Calculated properties

Crystal, Symmetry, Theory, Remark, Result
LaCrSeO6, P-31c, r2SCAN+U, -, pressure coefficient of the band gap dE_g/dP 12.7 meV/GPa; calculated ∂E_g/∂(ln V) -1.95 eV; calculated hydrostatic deformation potential of the lowest direct gap (dE/d ln V) -1.86 eV; d ln M/d ln V 0.14; bulk modulus (K) 154 GPa
FrVS2, C2/c, r2SCAN+rVV10, -, nearest-neighbour V–S distance 2.23 Å; nearest-neighbour Fr–S distance 3.63 Å
BaCo2In9, P6/mmm, r2SCAN, -, ΔH_f -0.2 eV/atom
Ba2La2Si4O13, P-1, r2SCAN, -, energy offset between the first and second valence bands 0.03 eV
Y2FeAl3, P63/mmc, r2SCAN, -, N(E_F) 0.64 per eV per atom
MnNi6Ge, P4/mmm, r2SCAN, -, number of 4p electrons per germanium atom in filled states 3.2; centre of gravity of the occupied Ge 4p states with respect to the Fermi energy -4.99 eV
Ba(BF4)F, Amm2, HSE06, -, calculated E_g (direct) 9.40 eV; calculated E_g^SOC 9.30 eV
Ag2HgSiS4, Pmn21, r2SCAN, -, B_0 60 GPa
silver orthovanadate, Pmn21, r2SCAN, -, number of 4d electrons per silver atom in filled states 9.8; mean energy of the filled silver 4d states measured from the valence band edge -1.99 eV; number of 3d electrons per vanadium atom in filled states 3.0; mean energy of the filled vanadium 3d states measured from the valence band edge -3.97 eV; number of 2p electrons per oxygen atom in filled states 4.9; mean energy of the filled oxygen 2p states measured from the valence band edge -3.46 eV
AmV(PO4)2, C2/m, HSE06, -, calculated E_g (direct) 2.69 eV
HfRhZn, Cmcm, r2SCAN, "metallic, and in good metals electrons carry most of the heat", Pugh ratio (K/G) 2.41; longitudinal wave speed c_L 4.71 km s⁻¹; shear-wave speed c_s 2.43 km s⁻¹; average speed of sound 2.72 km s⁻¹; Debye temperature 319 K; amorphous limit of the lattice thermal conductivity 0.82 W m⁻¹ K⁻¹
KPaV2O8, P-3m1, r2SCAN, -, V_zz(V) -2.78 ×10²¹ V/m²; electric field gradient asymmetry η at the vanadium nucleus 0.00; absolute value of the nuclear quadrupole coupling constant of vanadium 3.49 MHz; highest nuclear quadrupole resonance frequency of vanadium 0.748 MHz